Computed values

compound; symmetry; case; theory; calculated electronic band gap [eV]; experiment
GaGeNaO₆Si; C2; -; HSE06@PBE; 5.41; -
orthorhombic CKNS; -; (010) slab, 16.4-Å-thick slab; HSE06@PBE; 5.34; -
elemental ruthenium; -; slab cut parallel to the (0001) plane, roughly 13 Å in thickness, outermost Ru sites occupied by Pt; r2SCAN; 0.00; -
Ni2In-type AlZr₂; -; (112̄0) slab, 9.7-Å-thick slab; PBE; 0.00; bulk AlZr2 (phase not stated): band gap 0 eV (metallic, no gap)